1. wurtzite AlN in P6_3mc, hexagonal, Ti substitutional on Al next to a Ga substitutional on Al (TiAl–GaAl), charge 0, spin 1/2, about C1 symmetry, nucleus: Al with 4 N at 1.87 to 1.89 Å, 3.19 Å from the atom with the most spin: DFT-HSE06 quadrupole coupling eQVzz/h of ²⁷Al 1.90 MHz, field-gradient asymmetry η 0.62, net spin on the atom (in its Voronoi cell) 0.004 electrons, net s spin on the atom (in its PAW sphere) 0.001 electrons, net p spin on the atom (in its PAW sphere) 0.001 electrons, net d spin on the atom (in its PAW sphere) 0.001 electrons
2. α-Al2O3, Pd substitutional on Al (PdAl), charge -1, spin 1, about C3 symmetry, nucleus: Al with 6 O at 1.81 to 1.99 Å, 3.56 Å from the atom with the most spin, mean of 3 alike: DFT-HSE06 quadrupole coupling eQVzz/h of ²⁷Al -4.34 MHz, field-gradient asymmetry η 0.57, net spin on the atom (in its Voronoi cell) 0.002 electrons, net p spin on the atom (in its PAW sphere) 0.001 electrons, net d spin on the atom (in its PAW sphere) 0.001 electrons